r2SCAN with semicore states gives an O atom (bonded to 2 In, 1 Ga and 1 Zn at 1.95 to 2.24 Å) in low-density a-InGaZnO4 (ρ = 4.75 g/cm³) (undefected host, quenched structure no. 4) (remark: such values missed their lab check; a learned potential made the glass) a C_Q (e²qQ/h) of ¹⁷O of 4.56 MHz.

HSE06 on r2SCAN geometries predicts that an O atom (bonded to 3 In; 2.87 Å from the defect) at an O vacancy holding two H (charge 0; as two H on metals; the missing O was bonded to 1 In and 2 Ga; nearest metals Ga at 1.8 Å, In at 2.2 Å, Ga at 2.5 Å, Ga at 2.9 Å and Ga at 3.5 Å) in amorphous ternary oxide containing indium and gallium in a mole ratio of 3 to 1 (remark: such values missed their lab check; a learned potential made the glass) has a C_Q (e²qQ/h) of ¹⁷O of 5.29 MHz.

r²SCAN gives an O atom (bonded to 2 In and 1 Ga; 3.40 Å from the defect) at interstitial H (charge -1; as H on metal; nearest metals In at 1.8 Å, In at 2.1 Å, Ga at 3.3 Å, Zn at 3.4 Å and In at 3.6 Å) in amorphous In-Ga-Zn-O (In:Ga:Zn = 2:2:1) (remark: such values missed their lab check; a learned potential made the glass; usually not the lowest form at this charge) a C_Q (e²qQ/h) of ¹⁷O of 5.62 MHz and an EFG tensor asymmetry of 0.86.

r²SCAN predicts that an O atom (bonded to 1 In and 2 Ga; 2.50 Å from the defect) at an O vacancy holding two H (charge 0; as two H on metals; the missing O was bonded to 3 In and 1 Ga; nearest metals Ga at 1.8 Å, In at 2.3 Å, In at 2.7 Å, In at 2.7 Å and In at 3.4 Å) in amorphous In-Ga-Zn-O (In:Ga:Zn = 3:1:1) (remark: such values missed their lab check; a learned potential made the glass) has a C_Q (e²qQ/h) of ¹⁷O of 5.42 MHz and an EFG tensor asymmetry of 0.28.